According to DD-PBE0 on HSE06 geometries, an interstitial Mo atom in wurtzite GaN (P63mc) (charge +3, spin 3/2, about Cs symmetry, nucleus: Ga with 4 N at 1.82 to 2.21 Å, 1 Mo at 2.48 Å and 1 Ga at 2.62 Å, 2.48 Å from the atom with the most spin) has a ⁶⁹Ga quadrupole coupling constant of -61.3 MHz and an integrated spin magnetization in the atom's Voronoi volume of 0.044 electrons.